Task: estimate the r²SCAN+rVV10 result for tetrakis(tert-butoxo)hafnium adsorbed on O-terminated TiN(111) with 1 ML O on the sites of the next N layer and H on 1/3 of the O atoms (supercell area of 1.62 nm²) (remark: a lower, reacted state exists).
Answer: shortest adsorbate–surface Hf–O distance (Hf of the adsorbate, O of the surface) 2.33 Å, shortest adsorbate–surface O–H distance (O of the adsorbate, H of the surface) 1.48 Å, relative lengthening of the molecule's most elongated Hf-O bond upon adsorption 5 % and total Bader charge of the adsorbed molecule 0.12 e

Task: estimate the r²SCAN+rVV10 result for tetrakis(tert-butoxo)hafnium adsorbed on Ru(0001), with a quarter layer of O in hcp hollows (2×2) (1.76 nm² cell) (remark: includes a rearrangement of the surface).
Answer: shortest adsorbate–surface Hf–O distance (Hf of the adsorbate, O of the surface) 2.17 Å, shortest adsorbate–surface Hf–Ru distance (Hf of the adsorbate, Ru of the surface) 2.86 Å, shortest adsorbate–surface O–Ru distance (O of the adsorbate, Ru of the surface) 2.22 Å, relative lengthening of the molecule's most elongated Hf-O bond upon adsorption 19 % and total Bader charge of the adsorbed molecule 0.17 e

Q: What does r²SCAN+rVV10 give for tetrakis(ethylmethylamido)hafnium adsorbed on Si(100)-(2×1):OH,H (one pair per dimer, OH confined to one side of the dimer row) (supercell area of 1.18 nm²) (remark: crowded by its periodic images)?
A: The shortest adsorbate–surface Hf–O distance (Hf of the adsorbate, O of the surface) is 2.43 Å, the shortest adsorbate–surface N–H distance (N of the adsorbate, H of the surface) is 1.68 Å and the relative lengthening of the molecule's most elongated Hf-N bond upon adsorption is 5 %.

Q: What does r²SCAN+rVV10 give for HfCl4 adsorbed on a full inhibitor layer of (dimethylamino)dimethyl(3,3,3-trifluoropropyl)silane (bound by SiMe2(C2H4CF3)(NMe2) + H* → SiC5H10F3* + C2H7N; 2.1 per nm²) on amorphous SiO2 surface bearing 4.1 OH groups per nm² (supercell area of 1.45 nm²) (remark: one patch of a glass that a learned potential made; the slab has a lower form)?
A: The shortest adsorbate–surface Hf–O distance (Hf of the adsorbate, O of the surface) is 2.38 Å, the z(Hf, precursor) − z(top heavy atom, undisturbed layer) is -2.2 Å and the total Bader charge of the adsorbed molecule is 0.00 e.

Q: What does r²SCAN+rVV10 give for (cyclopentadienyl)tris(dimethylamido)hafnium adsorbed on ZnO(0001) (wurtzite, hydroxylated, bridging OH 5.6/nm²) (supercell area of 1.08 nm²) (remark: a lower, reacted state exists; includes a rearrangement of the surface; the adsorbed molecule has a nearly broken bond; the polar slab has an unscreened field)?
A: The shortest adsorbate–surface Hf–O distance (Hf of the adsorbate, O of the surface) is 2.20 Å, the shortest adsorbate–surface N–Zn distance (N of the adsorbate, Zn of the surface) is 2.01 Å, the shortest adsorbate–surface N–H distance (N of the adsorbate, H of the surface) is 1.87 Å, the relative lengthening of the molecule's most elongated Hf-N bond upon adsorption is 22 % and the total Bader charge of the adsorbed molecule is 0.05 e.

Q: What does r²SCAN+rVV10 give for HfCl4 adsorbed on rutile SnO2(110) bearing 4.7 on-top (terminal) OH and 4.7 bridging OH per square nanometre (supercell area of 1.29 nm²) (remark: sensitive to the slab's thickness)?
A: The shortest adsorbate–surface Hf–O distance (Hf of the adsorbate, O of the surface) is 2.20 Å, the shortest adsorbate–surface Cl–H distance (Cl of the adsorbate, H of the surface) is 2.04 Å, the relative lengthening of the molecule's most elongated Hf-Cl bond upon adsorption is 9 % and the total Bader charge of the adsorbed molecule is -0.05 e.

Q: What does r²SCAN+rVV10 give for tetrakis(tert-butoxo)hafnium adsorbed on amorphous Si2N2O functionalized with NH2 at 1.7/nm², OH at 3.4/nm² and NH at 3.4/nm² (supercell area of 1.18 nm²) (remark: a lower, reacted state exists; crowded by its periodic images; one patch of a glass that a learned potential made; the slab has a lower form)?
A: The shortest adsorbate–surface Hf–O distance (Hf of the adsorbate, O of the surface) is 2.43 Å, the shortest adsorbate–surface O–H distance (O of the adsorbate, H of the surface) is 2.00 Å, the relative lengthening of the molecule's most elongated Hf-O bond upon adsorption is 5 % and the total Bader charge of the adsorbed molecule is 0.00 e.